Calculated properties

With PET-OMAD-S (machine-learned potential), we obtain for a Nb-on-Ta substitution (Nb_{Ta}) (15-fold site) in Cr3 Ta4 (Cmmm) (1 out of 16) a substitution energy E_sub of 0.17 eV. Calculations on an I-on-Se substitution (I_{Se}) in Be1 Se2 Zn1 (P-4m2) (1 out of 16) with PBEsol yield a substitution energy E_sub of 2.45 eV. With BEEF-vdW, we obtain for a Ge-on-Al substitution (Ge_{Al}) (10-fold site) in Al8 La1 Mn4 (C2/m) (1 out of 16) (remark: not the ground state; doubtful: it includes the strain energy of another functional's geometry) a substitution energy E_sub of 0.14 eV. With r²SCAN, we obtain for a Mn-on-Cu substitution (Mn_{Cu}) in Cu1 In1 Si1 Te4 (I-4) (1 out of 5) (remark: doubtful) a substitution energy E_sub of 0.22 eV. With r²SCAN, we obtain for a Sr-on-Ba substitution (Sr_{Ba}) (next to 3 O) in Ba6 Ir1 O2 (C2/m) (1 out of 18) a substitution energy E_sub of 0.02 eV. With MACE-MPA-0 (machine-learned potential), we obtain for a Si-on-Al substitution (Si_{Al}) in Al2 Ga1 In3 Sb6 (P2) (1 out of 4) a substitution energy E_sub of 1.04 eV. With r²SCAN, we obtain for a Ba-on-La substitution (Ba_{La}) in Ge2 La1 Ru2 Sr1 (P4mm) (1 out of 4) a substitution energy E_sub of 0.68 eV. Calculations on Zr substituting for Ti in TiIr4Zn2Ga (P4/mmm) (1 in 4) with vdW-DF2 yield a substitution energy E_sub of -0.04 eV. With BEEF-vdW, we obtain for a Se-on-Te substitution (Se_{Te}) (site 3 of 7) in Cd5 Hg2 Te7 (Cm) (1 out of 21) (remark: doubtful: it includes the strain energy of another functional's geometry) a substitution energy E_sub of -0.20 eV. With PET-OMAD-S (machine-learned potential), we obtain for a substitutional Ti atom (Ti_{Cr}) (14-fold site) in A15 chromium (1 out of 32) a substitution energy E_sub of 0.16 eV. Calculations on a Cd-on-In substitution (Cd_{In}) in Cl4 Hg1 In2 Pb1 (C2/m) (1 out of 6) with LDA (remark: doubtful: it includes the strain energy of another functional's geometry) yield a substitution energy E_sub of 0.36 eV. Calculations on an In-on-Au substitution (In_{Au}) (site 3 of 4) in Au4 Ga3 Sb3 (P3m1) (1 out of 12) with r2SCAN+SOC (remark: doubtful: it includes the strain energy of another functional's geometry) yield a substitution energy E_sub of 0.79 eV. With PBEsol+D3(BJ), we obtain for a Sn-on-Al substitution (Sn_{Al}) in Al1 Ga4 In1 Sb6 (Pm) (1 out of 4) (remark: doubtful: it includes the strain energy of another functional's geometry) a substitution energy E_sub of 0.56 eV. With r²SCAN, we obtain for Zr substituting for Nb in TiNbWO8 (Amm2) (1 in 4) (remark: doubtful: two programs disagree under PBEsol) a substitution energy E_sub of 0.20 eV. With r2SCAN+SOC, we obtain for In substituting for Zn (site 1 of 2) in Au8AgZn5 (I-4) (1 in 10) (remark: doubtful) a substitution energy E_sub of 0.25 eV. Calculations on a vanadium-on-Fe substitution in ε-iron monosilicide (P213) (1 out of 16) with PBEsol yield a substitution energy E_sub of 0.55 eV. Calculations on a Mo-on-Nb substitution (Mo_{Nb}) (site 3 of 6) in Nb14 Pt1 W1 (Cmmm) (1 out of 28) with PBEsol yield a substitution energy E_sub of -0.19 eV. Calculations on Cu substituting for Ni in WNiAl2 (Fm-3m) (1 in 8) with LDA (remark: doubtful: it includes the strain energy of another functional's geometry) yield a substitution energy E_sub of 0.62 eV. With r²SCAN, we obtain for a Pb-on-Bi substitution (Pb_{Bi}) in Ba1 Bi2 Pd4 (P42/mnm) (1 out of 8) a substitution energy E_sub of 0.15 eV. Calculations on a substitutional Ti atom (Ti_{Pd}) in palladium (Pd) (1 out of 27) with optB88-vdW yield a substitution energy E_sub of -3.49 eV. Calculations on a Mn-on-Mg substitution (Mn_{Mg}) in B1 Ga2 Mg3 Ru3 (P31m) (1 out of 9) with MACE-MPA-0 (machine-learned potential) yield a substitution energy E_sub of -0.15 eV. Calculations on Se substituting for Te in V2Te (P4/nmm) (1 in 8) with r2SCAN+D3(BJ) yield a substitution energy E_sub of -0.92 eV. With r²SCAN, we obtain for Pb substituting for Cu in CuInGe2O6 (R3) (1 in 4) a substitution energy E_sub of 0.69 eV. With HSE06, we obtain for a Ga-on-B substitution (Ga_{B}) in B1 Ba1 Ir2 P1 (I4mm) (1 out of 5) a substitution energy E_sub of -0.29 eV. Calculations on a Ni-on-Cu substitution (Ni_{Cu}) in Cu1 P1 Se1 (Pnma) (1 out of 8) with r²SCAN yield a substitution energy E_sub of 0.19 eV. Calculations on Sn substituting for Co in CoCl3 (C2/m) (1 in 8) with r²SCAN (remark: doubtful: it includes the strain energy of another functional's geometry) yield a substitution energy E_sub of 0.90 eV. Calculations on a Pd-on-Rh substitution (Pd_{Rh}) in Br1 Rh1 Te1 (P3m1) (1 out of 9) with r2SCAN+rVV10 yield a substitution energy E_sub of 0.64 eV. Calculations on a Zn-on-Ga substitution (Zn_{Ga}) (site 3 of 4) in Al1 Ga4 P1 Sb4 (R3m) (1 out of 12) with PBEsol (remark: doubtful: it relaxed to a cell whose proportions differ from the given one's by over 8%) yield a substitution energy E_sub of 0.40 eV. With HSE06, we obtain for a Si-on-P substitution (Si_{P}) (next to 1 Al and 3 Ga) in Al1 As5 Ga6 P2 (Cm) (1 out of 6) (remark: doubtful: it includes the strain energy of another functional's geometry) a substitution energy E_sub of 2.25 eV. With HSE06, we obtain for a P-on-Se substitution (P_{Se}) (site 1 of 5) in Cd8 Se5 Te3 (Pm) (1 out of 10) a substitution energy E_sub of 2.49 eV. Calculations on Ga substituting for Zn in CaZnIn (P31m) (1 in 9) with PBEsol yield a substitution energy E_sub of -0.35 eV. Calculations on a Zr-on-Ti substitution (Zr_{Ti}) (next to 7 Al and 7 Ti) in Al2 Ti3 (R-3m) (1 out of 21) with PET-OMat-S (machine-learned potential) yield a substitution energy E_sub of 0.18 eV.